amorphous SiO2 film surface with an areal OH density of 4.1/nm², reaction O-H* + MoF6 → O-MoF5* + HF at a full inhibitor layer of acetylacetone (enol) (bound by Hacac → C5H7O2* + H*; 0.7 per nm²), 1.45 nm² supercell by r²SCAN+rVV10 (remark: one patch of a glass that a learned potential made; the slab has a lower form) → H–F distance between the reacting atoms in the transition state 1.49 Å, Mo–O distance between the reacting atoms in the transition state 2.02 Å, minimum reacting O-H separation at the transition state among 3 1.02 Å, TS O–H distance (reacting, longest of 3) 1.49 Å, Mo–F distance between the reacting atoms in the transition state 2.01 Å